First-principles data

r2SCAN with HSE06 band edges gives YNi₃ on top of AlGaN₂ (0001) (remark: this method failed its lab check) a barrier height ΦBn of 1.62 eV and a barrier height ΦBp of 2.56 eV.

r2SCAN+rVV10 with HSE06 band edges gives cubic ThN (111) deposited on cubic SiGe (110) (remark: this method failed a lab check: a barrier's change between two metals on one substrate) a barrier height ΦBn of 0.71 eV and a barrier height ΦBp of 0.30 eV.

r2SCAN+rVV10 with HSE06 band edges gives TaN (101̄1) (P6̄2m) deposited on tetragonal WO₃ (001) (remark: this method failed a lab check: a barrier's change between two metals on one substrate) a barrier height ΦBn of -0.88 eV and a barrier height ΦBp of 2.55 eV.

r2SCAN+rVV10 with HSE06 band edges gives tetragonal Ta₂B (211) deposited on trigonal SiO₂ (011̄1) (remark: this method failed a lab check: a barrier's change between two metals on one substrate) a barrier height ΦBn of 2.76 eV and a barrier height ΦBp of 5.10 eV.

r2SCAN+rVV10 with HSE06 band edges gives β-Ta₂N (101̄0) deposited on monoclinic LuNbO₄ (010) (remark: this method failed a lab check: a barrier's change between two metals on one substrate) a barrier height ΦBn of 0.47 eV and a barrier height ΦBp of 4.73 eV.

r2SCAN+rVV10 with HSE06 band edges predicts that orthorhombic TiSi (001) deposited on monoclinic LaTaO₄ (011) (remark: this method failed a lab check: a barrier's change between two metals on one substrate) has a barrier height ΦBn of 0.95 eV and a barrier height ΦBp of 4.05 eV.

r2SCAN with HSE06 band edges gives HfNi₂Si₂ on top of GaSb (110) (remark: this method failed its lab check) a barrier height ΦBn of 0.29 eV and a barrier height ΦBp of 0.25 eV.

r2SCAN with HSE06 band edges predicts that ErSi on CdTe(001) (remark: this method failed a lab check: a barrier's change between two contacts on one III–V crystal; this method failed a lab check: a barrier's change between two nitrides or other such compounds on Si or Ge; 4f levels left out) has a barrier height ΦBn of 0.17 eV and a barrier height ΦBp of 1.07 eV.

r2SCAN+rVV10 with HSE06 band edges gives cubic CoSi (100) deposited on cubic ZnGa₂O₄ (100) (remark: this method failed a lab check: a barrier's change between two metals on one substrate) a barrier height ΦBn of 1.13 eV and a barrier height ΦBp of 3.29 eV.

r2SCAN+rVV10 with HSE06 band edges predicts that La(111) on LaScO3(100) (orthorhombic perovskite structure) has a barrier height ΦBn of 1.38 eV.

r2SCAN with HSE06 band edges predicts that FeAs on ZnO(0001) (remark: this method failed its lab check) has a barrier height ΦBn of -0.15 eV and a barrier height ΦBp of 2.65 eV.

r2SCAN with HSE06 band edges gives Ru on top of CdSe (0001̄) (remark: this method failed a lab check: a barrier's change between two contacts on one III–V crystal; this method failed a lab check: a barrier's change between two nitrides or other such compounds on Si or Ge) a barrier height ΦBn of 0.25 eV and a barrier height ΦBp of 1.16 eV.